Task: estimate the the Bethe-Salpeter equation (on r2SCAN's bands) result for A-type praseodymium(III) oxide [P-3m1].
Answer: binding energy of the lowest singlet exciton by the Bethe-Salpeter equation 0.543 eV, height of the lowest singlet exciton above the lowest triplet 167.9 meV, best-polarised oscillator strength of the first bright exciton 1.4 per nm³, total oscillator strength of the first bright exciton 0.465 per nm³, separation of the lowest singlet from the first that isn't dark 110 meV and height of the first bright exciton above the lowest singlet 110 meV

Task: estimate the r2SCAN+rVV10 result for ScIn2Cl5 [Pnma].
Answer: net moment 0.00 μB per atom

Q: What does r²SCAN give for TiSi2O6 [C2/c]?
A: The lattice thermal conductivity along a at 300 K by the Boltzmann equation in r2SCAN is 8.96 W/(m K), the lattice thermal conductivity along b at 300 K by the Boltzmann equation in r2SCAN is 8.50 W/(m K), the lattice thermal conductivity along c at 300 K by the Boltzmann equation in r2SCAN is 13.63 W/(m K), the free path beyond which half of the heat is carried at 300 K by the Boltzmann equation in r2SCAN is 30.3 nm, the mean lattice thermal conductivity with one isotope of each element at 300 K by the Boltzmann equation in r2SCAN is 10.40 W/(m K) and the share of the heat-carrying phonons' scattering that is by four-phonon collisions at 300 K by the Boltzmann equation in r2SCAN is 12.1 %.

Task: estimate the r2SCAN+U with the gap of HSE06, with independent particles result for K3V3O8 [P-3m1].
Answer: film's extinction coefficient k at 365 nm 0.02 and film's refractive index n at 365 nm 2.31